Computed values

Formula	System	Functional	Remark	Lowest-formation-energy charge state across the whole amorphous InGaZnO4 band gap [e]
Ga-site W with added H close to the a-Al2O3/a-InGaZnO4 interface	6.7 Å into the amorphous InGaZnO4 from interface 1	HISS	one site in one model; shallow levels aren't counted; includes a wider rearrangement of the stack	4
oxygen vacancy near the a-HfO2/a-InGaZnO4 interface	5.7 Å into the amorphous HfO2 from interface 1, at a site bonded to 3 Hf	HISS	one site in one model; shallow levels aren't counted; a lower structure may be missing	2